{"compound": "La2Pd5Ge2", "space_group": "P4/mmm", "method": "r2SCAN meta-GGA", "atomic volume [A^3/atom]": 19.1}
{"compound": "CsAg2Cl3", "space_group": "Immm", "method": "r2SCAN+rVV10", "atomic volume [A^3/atom]": 27.5}
{"compound": "Zr3Ti2Sn3", "space_group": "P63/mcm", "method": "r2SCAN meta-GGA", "atomic volume [A^3/atom]": 21.0}
{"compound": "CoTaTe3", "space_group": "P21/m", "method": "r2SCAN+rVV10", "atomic volume [A^3/atom]": 25.9}
{"compound": "Mg2Rh5Si2Sb", "space_group": "P4/mbm", "method": "r2SCAN meta-GGA", "atomic volume [A^3/atom]": 15.3}
{"compound": "YNi2Ge2", "space_group": "I4/mmm", "method": "r2SCAN meta-GGA", "atomic volume [A^3/atom]": 15.9}
{"compound": "La3NiPt3", "space_group": "Imm2", "method": "r2SCAN meta-GGA", "atomic volume [A^3/atom]": 23.6}
{"compound": "Sc2MnRu5B2", "space_group": "P4/mbm", "method": "r2SCAN meta-GGA", "atomic volume [A^3/atom]": 13.0}
{"compound": "K2RuBr2Cl4", "space_group": "Fmmm", "method": "r2SCAN+rVV10", "atomic volume [A^3/atom]": 26.6}
{"compound": "Ba2In7Ge", "space_group": "P-4m2", "method": "r2SCAN meta-GGA", "atomic volume [A^3/atom]": 29.7}
{"compound": "MnNb3O8", "space_group": "Cm", "method": "r2SCAN+U", "atomic volume [A^3/atom]": 13.7}
{"compound": "Ca2Zn3GaGe4", "space_group": "P-4m2", "method": "r2SCAN meta-GGA", "atomic volume [A^3/atom]": 19.6}
{"compound": "Na3Mn2US6", "space_group": "C2/m", "method": "r2SCAN meta-GGA", "atomic volume [A^3/atom]": 20.4}
{"compound": "AgInGa", "space_group": "F-43m", "method": "r2SCAN meta-GGA", "atomic volume [A^3/atom]": 21.9}
{"compound": "Sc2NiAg", "space_group": "P4/mmm", "method": "r2SCAN meta-GGA", "atomic volume [A^3/atom]": 17.7}
{"compound": "MgNbZn6", "space_group": "P4/mmm", "method": "r2SCAN meta-GGA", "atomic volume [A^3/atom]": 15.2}